Computed values

monoclinic Co₃Nb(PO₄)₄ in #6 by hybrid DFT (HSE06) -> calculated Eg^dir 1.82 eV
orthorhombic intermetallic BaLaCu₁₀ in #47 by DFT (r2SCAN) -> volume per atom 16 Å³ per atom
monoclinic rubidium lithium neptunium selenide (Rb₃LiNp₂Se₆) in #12 by r2SCAN+rVV10 -> mean net atomic charge of Rb from Bader analysis 0.79 e, mean net atomic charge of Li from Bader analysis 0.92 e, mean net atomic charge of Np from Bader analysis 1.93 e, mean net atomic charge of Se from Bader analysis -1.19 e
monoclinic thallium manganese niobium telluride (TlMnNbTe₃) in #11 by r2SCAN+rVV10 -> density of states at the Fermi level with spin-orbit coupling 0.20 per eV per atom